According to r2SCAN, BaCd2Ti2O7 (space group Imm2) has a me* of 0.77 m₀. According to r2SCAN, RuOF2 (space group P2_1) has a me* of 2.30 m₀. According to r2SCAN+U, CoMnO4 (space group P-1) has a me* of 0.46 m₀. At the r2SCAN level, ordered K0.5Na0.5LiSO4 (space group P2_12_12_1) shows a me* of 0.60 m₀. According to r2SCAN, Gd2Ru2O7 (space group Fd-3m) has a me* of 1.30 m₀. According to r2SCAN, CaAg2F8 (space group C2/c) has a me* of 7.80 m₀. At the r2SCAN+rVV10 level, BeC4O4·4H2O (space group Cmcm) shows a me* of 1.80 m₀. According to r2SCAN, B20 RuGe (space group P2_13) has a me* of 2.00 m₀. At the r2SCAN+rVV10 level, Eu2SiSe4 (space group P2_1/m) shows a me* of 0.50 m₀. According to r2SCAN, CuTaO3 (space group R-3) has a me* of 2.30 m₀. At the r2SCAN+U level, FeGeF4 (space group Pmn2_1) shows a me* of 1.20 m₀. According to r2SCAN, NaNdP2S6 (space group P-1) has a me* of 1.30 m₀.